[HSE] cubic ZrHf₃O in Pm3̄m: calculated energy gap = 0.00 eV
[r²SCAN] HfTiV2N4 in R3m, (11-20) surface, 7.5 Å film: average nearest-neighbor distance = 1.997 Å, slab thickness d between the centres of the outermost atoms = 6.335 Å, shortest interatomic contact = 1.867 Å
[r²SCAN] NiCu8 in I4/mmm: density of states within about 0.4 eV of the Fermi energy = 0.339 states/eV per atom
[WC] hexagonal magnesium boron nitride(0001) surface in P6₃/m, film thickness 6.7 Å: VBM depth below vacuum = 4.90 eV